When ordered BaTe0.5Se0.5 [P4/mmm] is calculated with AM05, the V/N is 34.2 Å³/atom. We ran DFT (PBEsol) on Y2Zn2Co [Immm] (at 15 GPa) and found that its V/N is 16.5 Å³/atom. We ran r2SCAN meta-GGA on nickel silicide (Ni5Si) [P-62m] (uniaxial strain ε = +2.25% along [11-20]) and found that its V/N is 10.5 Å³/atom. We ran DFT (PBEsol) on ordered CuVSe1.5S1.5 [Pm] and found that its calculated band gap is 0.00 eV. When ordered Mg0.25Cd0.25Zn0.25Hg0.25Te [Pmm2] is calculated with PET-OMAD-S (machine-learned potential), the bulk modulus B is 41 GPa. We ran DFT (PBEsol) on sodium copper manganese selenide (NaCuMnSe2) [Cm] (-1.6% isotropic strain within the (001) plane) and found that its V/N is 19.6 Å³/atom. We ran HSE06 hybrid DFT on L12 TiPd3 (+2.4% biaxial (111) strain at constant perpendicular cell length) (remark: doubtful: the average over energy may be far from the value at the Fermi level itself, and can even change the other way) and found that its N(E) within ~0.2 eV of EF is 0.338 states/eV per atom and its avg. Fermi velocity vF is 2.967 10⁵ m/s. When BeGePSb [Cc] is calculated with DFT (PBEsol), the lowest optical phonon frequency at Γ (imaginary shown as negative) is 81.58 cm^-1. We ran r2SCAN+rVV10 on CuSiO3 [Pmma] (-0.8% biaxial strain in the (001) plane) (remark: not the ground state) and found that its net magnetization is 0.20 μ_B/atom. We ran DFT (PBEsol) on intermetallic YAu2GaAl [P4/nmm] (-1.6% isotropic strain within the (001) plane) and found that its N(E) within ~0.2 eV of EF is 0.484 states/eV per atom and its mean in-plane stress σ∥ (positive = tensile) is -0.733 GPa. When BiSbSe3 [Cc] is calculated with DFT-LDA, the calculated band gap is 0.22 eV. We ran MS-B86bl on ordered Ba2.5Sr0.5LaSn4 [I4/mmm] and found that its N(E) within ~0.4 eV of EF is 0.611 states/eV per atom. When ZnInAsSe [R3m] is calculated with WC (remark: without LO-TO splitting), the highest Γ-point phonon frequency is 232 cm^-1. When LiInGeS4 [I-4] is calculated with PBEsol+D3, the lowest optical phonon frequency at Γ (imaginary shown as negative) is 87.62 cm^-1. We ran r2SCAN meta-GGA on InAl6BN8 [P3m1] and found that its electron effective mass m* is 0.60 m_0. We ran DFT (PBEsol) on ordered CsAuSe0.5S2.5 [C2] and found that its directional harmonic mean hole mass ⟨1/mh*⟩⁻¹ is 0.956 m_0.